## Zr₃InC (Cmcm, #63)
r²SCAN results
colour CIELAB (L*): 74
colour CIELAB (a*): 1
colour CIELAB (b*): 4
colour CIELAB (C*): 4

## MgScInS4 (Imma)
r²SCAN results
quadrupole coupling size (Sc): 4.18 MHz
highest NQR line (Sc): 0.871 MHz
field gradient Vzz (In): -3.38 ×10²¹ V/m²
field gradient's asymmetry (In): 0.91
quadrupole coupling size (In): 63.1 MHz
highest NQR line (In): 9.78 MHz

## Sn4SiS6 (Cc)
r²SCAN+rVV10 shifted to the HSE06 gap results
calculated onset above band gap: 0.06 eV
onset of direct absorption at 10 per μm: 2.34 eV
direct absorption at 589 nm: 6.1 per μm
efficiency of an ideal solar cell 0.5 μm thick by direct absorption: 22.5 %

## La₁₀Ge₄N₃ (I4/mmm, #139)
r²SCAN results
resistivity times mean free path along worst axis: 43.4 ×10⁻¹⁶ Ω m²

## TlMoCl₆ (R-3m, #166)
r²SCAN+U+rVV10 results
electron effective mass: 4.30 electron masses

## Mn(NH₃)₂F₂ (C2/m, #12)
r²SCAN+U+rVV10 results
mean Bader basin volume (Mn): 10.4 Å³
mean Bader basin volume (N): 15.4 Å³
mean Bader basin volume (H): 3.0 Å³
mean Bader basin volume (F): 15.1 Å³

## Ag₃Cd₂GeO₆ (C2/m, #12)
r²SCAN results
formation energy: -0.94 eV per atom

## Cu₂Ge₂AsP₃ (C2, #5)
r²SCAN results
states at the Fermi level: 0.50 per eV per atom

## AgAu3Sn (Cmcm)
r²SCAN results
electrons per atom (filled shells, Sn 5p): 2.9
band centre from the Fermi level (filled shells, Sn 5p): -4.08 eV

## TiV₂C₂ (R-3m, #166)
r²SCAN results
reflectance (450 nm): 55 %
reflectance (550 nm): 52 %
reflectance (633 nm): 54 %
reflectance (650 nm): 55 %

## LaY₂Mg₃Rh₂Pt (Amm2, #38)
r²SCAN results
nearest neighbours (Mg–Pt): 2.66 Å
nearest neighbours (Mg–Rh): 2.79 Å
nearest neighbours (La–Rh): 2.98 Å
nearest neighbours (Y–Rh): 2.99 Å

## CsAgCoCl₄ (P2₁/m, #11)
r²SCAN+U+rVV10 shifted to the HSE06 gap results
refractive index at long wavelengths: 1.77
electronic permittivity: 3.13
refractive index at 589 nm: 1.80
birefringence at long wavelengths: 0.044
birefringence at 589 nm: 0.048
Abbe number: 34

## Mn₂Co₃Al (Cmmm, #65)
r²SCAN results
remark: metallic, and in good metals electrons carry most of the heat
bulk over shear modulus: 1.58
longitudinal sound speed: 6.90 km/s
transverse sound speed: 4.04 km/s
mean sound speed: 4.48 km/s
Debye temperature: 593 K
minimum lattice thermal conductivity: 1.6 W/(m K)

## CaAg₂Al₂ (I4/mmm, #139)
r²SCAN results
bulk modulus: 69 GPa

## YPd6Si4 (P-6m2)
r²SCAN results
plasma frequency: 3.27 eV
rms Fermi velocity: 4.05 ×10⁵ m/s
resistivity times mean free path: 22.0 ×10⁻¹⁶ Ω m²
lowest plasma frequency: 3.10 eV
highest plasma frequency: 3.59 eV
resistivity times mean free path along best axis: 16.6 ×10⁻¹⁶ Ω m²

## Cu₃TiSe₄ (P-43m, #215)
r²SCAN results
colour CIELAB (L*): 58
colour CIELAB (a*): -3
colour CIELAB (b*): -9
colour CIELAB (C*): 9

## EuNi2Si2 (I4/mmm)
r²SCAN results
width of hyperbolic range: 0.00 eV
mean interband ε2 from 800 to 2500 nm: 35

## RhSi3As2 (P1)
r²SCAN results
electrons per atom (filled shells, As 4p): 3.5
band centre from the valence band top (filled shells, As 4p): -3.51 eV

## YSc₂Ni (Immm, #71)
r²SCAN results
unscreened plasma energy of free electrons: 3.94 eV
least unscreened plasma energy over polarisations: 3.48 eV
lowest plasmon: 12.59 eV
plasmonic quality −ε1/ε2 at 633 nm: 0.06
sunlight absorbed by an opaque piece: 44 %
daylight through a 10 nm film: 33 %

## Cr3FeAs4 (P2/m)
r²SCAN results
elastic constant (C11): 157 GPa
elastic constant (C12): 63.6 GPa
elastic constant (C13): 71.5 GPa
elastic constant (C22): 158 GPa
elastic constant (C23): 73.3 GPa
elastic constant (C33): 165 GPa

## Hf₄ZnC₂S (P-6m2, #187)
r²SCAN results
states at the Fermi level per eV per atom of its element (Hf 5d): 0.59
states at the Fermi level per eV per atom of its element (Zn 3d): 0.018
states at the Fermi level per eV per atom of its element (C 2p): 0.090
states at the Fermi level per eV per atom of its element (S 3p): 0.040

## LaAu₃Si (I4mm, #107)
r²SCAN results
states at the Fermi level per eV per atom of its element (La 5d): 0.95
states at the Fermi level per eV per atom of its element (La 4f): 0.098
states at the Fermi level per eV per atom of its element (Au 5d): 0.11
states at the Fermi level per eV per atom of its element (Si 3p): 0.46

## BaAgScF₆ (P-31c, #163)
HSE results
calculated band gap: 5.23 eV

## NbV3Ru2 (Cmmm)
r²SCAN results
electrons per atom (filled shells, Nb 4d): 4.5
band centre from the Fermi level (filled shells, Nb 4d): -2.38 eV
electrons per atom (filled shells, V 3d): 3.8
band centre from the Fermi level (filled shells, V 3d): -2.33 eV
electrons per atom (filled shells, Ru 4d): 7.3
band centre from the Fermi level (filled shells, Ru 4d): -3.38 eV